Simulation summary

Q: What does r²SCAN+rVV10 give for potassium tritelluride (K2Te3) (No. 71)?
A: The theoretical Kane energy of the transition across the least direct gap is 0.00 eV.

Task: estimate the r²SCAN+rVV10 result for Li4CdAs2 (Pmm2).
Answer: theoretical Kane energy of the transition across the least direct gap 4.83 eV and theoretical height of the onset of absorption above the band gap 0.12 eV

Task: estimate the r²SCAN+rVV10 result for CdSnAsP (No. 24).
Answer: theoretical Kane energy of the transition across the least direct gap 4.09 eV and theoretical height of the onset of absorption above the band gap 0.21 eV

Task: estimate the r2SCAN result for Ca2SbN3 (C2/m).
Answer: theoretical Kane energy of the transition across the least direct gap 2.03 eV

Q: What does r²SCAN+rVV10 give for pertechnetyl fluoride (TcO3F) (No. 113)?
A: The theoretical Kane energy of the transition across the least direct gap is 0.00 eV.

Task: estimate the r2SCAN result for calcium nitride hydride (Ca2NH) (No. 166) (gap: HSE06, wavelength: 589, thickness: 500).
Answer: theoretical Kane energy of the transition across the least direct gap 0.02 eV

Task: estimate the r²SCAN+rVV10 result for InSiTe3 (No. 162).
Answer: theoretical Kane energy of the transition across the least direct gap 0.02 eV and theoretical height of the onset of absorption above the band gap 0.65 eV

Task: estimate the r2SCAN result for Li4SrAs2 (No. 166).
Answer: theoretical Kane energy of the transition across the least direct gap 1.56 eV

Task: estimate the r²SCAN+rVV10 result for Rb6Zn2O5 (No. 12).
Answer: theoretical Kane energy of the transition across the least direct gap 0.94 eV

Task: estimate the r²SCAN+rVV10 result for Cu2MoTe4 (No. 121).
Answer: theoretical Kane energy of the transition across the least direct gap 0.39 eV

Task: estimate the r²SCAN+rVV10 result for ordered Ga0.5Al0.5Sb (No. 156).
Answer: theoretical Kane energy of the transition across the least direct gap 4.16 eV and theoretical height of the onset of absorption above the band gap 0.31 eV

Q: What does r²SCAN+rVV10 give for AlSb (F-43m)?
A: The theoretical Kane energy of the transition across the least direct gap is 17.72 eV.

Task: estimate the r2SCAN result for Ra2Ba2P2O (No. 139).
Answer: theoretical Kane energy of the transition across the least direct gap 1.84 eV

Task: estimate the r²SCAN+rVV10 result for Li4CdP2 (R3m).
Answer: theoretical Kane energy of the transition across the least direct gap 4.73 eV and theoretical height of the onset of absorption above the band gap 0.08 eV

Q: What does r²SCAN+rVV10 give for trigonal cesium antimony chloride (No. 164)?
A: The theoretical Kane energy of the transition across the least direct gap is 2.15 eV.

Task: estimate the r²SCAN+rVV10 result for Sn2TeSe3 (P-3m1).
Answer: theoretical Kane energy of the transition across the least direct gap 0.00 eV and theoretical height of the onset of absorption above the band gap 0.53 eV

Task: estimate the r²SCAN+rVV10 result for NaBa3SiSb (No. 31).
Answer: theoretical Kane energy of the transition across the least direct gap 0.77 eV

Q: What does r2SCAN give for HgNbO3 (No. 98)?
A: The theoretical Kane energy of the transition across the least direct gap is 0.72 eV.

Q: What does r²SCAN+rVV10 give for KCuS (No. 194)?
A: The theoretical Kane energy of the transition across the least direct gap is 2.56 eV.

Q: What does r2SCAN give for triclinic silver dimolybdate?
A: The theoretical Kane energy of the transition across the least direct gap is 0.00 eV.

Q: What does r²SCAN+D4 give for NbNBr2 (No. 44)?
A: The theoretical Kane energy of the transition across the least direct gap is 0.12 eV.

Q: What does r2SCAN give for CuPN2 (I-42d)?
A: The theoretical Kane energy of the transition across the least direct gap is 0.00 eV.

Q: What does r2SCAN give for AlSbI (No. 164)?
A: The theoretical Kane energy of the transition across the least direct gap is 0.00 eV.

Task: estimate the r²SCAN+rVV10 result for SrAsBr (No. 11) (gap: HSE06, wavelength: 589, thickness: 500).
Answer: theoretical Kane energy of the transition across the least direct gap 0.00 eV